Computed values

We ran PET-OMat-S (machine-learned potential) on Y substituting for Ce in CeCo2Si2 (I4/mmm) (1 in 5) and found that its energy of substitution is -0.33 eV.